Simulation summary

| formula | space group | case | theory | remark | result |
|---|---|---|---|---|---|
| Fe3PtSeTe3 | P3m1 | - | PBEsol | doubtful | net magnetic moment μ 0.6 μB/atom |
| GaIn2N3 | Cmcm | - | PET-MAD-S 1.6 (machine-learned potential) | - | atomic volume 13 Å^3/atom |
| TaSbO5 | Pm | - | PBEsol | - | formation energy -2.1 eV/atom |
| PtHg2 | P4/mmm | - | WC | - | electronic DOS in a window of about ±0.2 eV centered on the Fermi energy 0.340 states/eV per atom; average vF 9.030 10⁵ m/s |
| Nb2TiVO8 | Cm | uniaxially strained by +1.5% along [010] | PBEsol | - | cell length a 12.14 angstrom; unit-cell edge length b 3.958 angstrom; lattice parameter c 6.545 angstrom; mass density 4.546 g/cc; average distance from each atom to its closest neighbor 1.897 angstrom; minimum first-shell coordination distance d_min of V 1.849 angstrom |
| Sc2AlN3 | I-4m2 | - | LDA | - | c13 147.2 GPa; c33 216.3 GPa; c44 71.82 GPa |
| Nb3WO8 | P2/m | uniaxially strained by -1% along [010] | PBEsol | - | cell length a 4.955 angstrom; unit-cell edge length b 2.789 angstrom; lattice parameter c 9.928 angstrom; mass density 7.149 g/cc; average distance from each atom to its closest neighbor 1.992 angstrom; minimum first-shell coordination distance d_min of O 1.959 angstrom |
| Sn4Ge2HfSiO16 | Fmmm | +3.6% shear strain between [001] and [010] | PBE0@PBE | - | calculated lowest direct bandgap 3.977 eV |
| ErMnGe | Pnma | - | PBE | - | formation energy -0.5 eV/atom |
| HfSi5C6 | P3m1 | - | GW (G0W0@PBEsol) | - | calculated bandgap energy 1.8 eV |
| FeNi5 | P-3m1 | at a pressure of 2 GPa | PBEsol | - | net magnetic moment μ 0.4 μB/atom |
| FePb2TaO6 | Fm-3m | -3% uniaxial strain along [001] | HSE06 | not the ground state; doubtful: the step to a band edge, which was taken from another method's bands, may not hold here | calculated bandgap energy 2.8 eV |